Calculated properties

clean RuAl(110) slab, surface Ru atom (bonded to H, 6 Al and 4 Ru; 0.1 Å above the adsorbate-free surface's top heavy atom) beside reacted MeSH (split into CH3S (on Ru) and H (on Ru)), adsorption density 1.00 nm⁻²; RPBE ΔSCF on r²SCAN+rVV10 geometries (remark: its lab check passed, but had no case like this; other products may be lower); Ru 3d5/2 CLS relative to the substrate component -0.06 eV